DFT results

Calculations on Ag$_3$MgY$_4$ (space group #229) with r²SCAN yield a mean atomic volume of 25 Å^3/atom.
Calculations on LaP$_6$Si$_2$ (space group #36) with r²SCAN+rVV10 with independent particles and HSE06's gap, at long wavelengths yield a zero-frequency birefringence at the independent-particle level of 0.165 and an index of refraction n(λ → ∞) at the independent-particle level of 3.30.
Calculations on AsPS$_3$ (space group #160) with r²SCAN+rVV10 with independent particles and HSE06's gap yield an electronic contribution to the relative permittivity at the independent-particle level of 24.42, a polarization anisotropy of the absorption onset of 0.00 eV and an absorption coefficient at 589 nm of 52.57 per μm.
Calculations on Ca$_2$H$_6$Ni (space group #225) with r²SCAN yield a magnetization M of 0.0 μ_B/atom.
Calculations on Li5Pt6P6 (space group Im-3m) with PBEsol, quasi-harmonic to first order yield an α$_L$ (directional mean, 300 K, PBEsol) of 12.1 ppm/K, an average α$_L$ (PBEsol, 300–1000 K) of 13.0 ppm/K, a PBEsol Grüneisen parameter γ at 300 K of 1.31 and a thermal pressure coefficient αK_T at 300 K (PBEsol) of 3.27 MPa/K.
Calculations on KNbS2 (space group P63/mmc) with r²SCAN yield a heavier-carrier mean m* of 0.86 m₀.
Calculations on InKPd$_2$ (space group #62) (non-spin-polarized) with r²SCAN yield a ΔH$_f$ of -0.3 eV per atom.
With r²SCAN, we obtain for silicon diselenide (space group #122) a calculated band-gap energy of 2.9 eV. As measured, SiSe2 (phase not stated) has a band gap of 2.4 eV.
With LDA, we obtain for AgO$_6$RbTa$_2$ (space group #225) a ΔH$_f$ of -2.6 eV per atom.
Calculations on Fe6GeSi (space group P-6m2) with r²SCAN yield a magnetization M of 1.9 μ_B/atom.
Calculations on lead(IV) sulfide (space group #140) with r²SCAN yield an ε$_∞$ of 11.94.
With r²SCAN, for the best-conducting or the mean polarisation, we obtain for α-MoSi2 (space group I4/mmm) a threshold energy for interband transitions to give ε″ = 1 (most conductive or averaged polarisation) of 0.78 eV.
Calculations on dilithium hydrogen phosphate (space group #4) with HSE06 yield a calculated direct band gap of 7.52 eV.
Calculations on Be$_2$PtSiSr (space group #107) with PBEsol yield a ρ of 6.76 g/cm³ and a DOS at E$_F$ of 0.32 per eV per atom.
With r²SCAN, we obtain for CeCsCuS$_3$ (space group #63) (remark: without LO-TO splitting) a maximum zone-center phonon frequency (no LO-TO splitting) of 320 1/cm.
With HSE06, we obtain for ClCs$_2$F$_3$Pb (space group #107) a calculated direct band gap of 4.50 eV.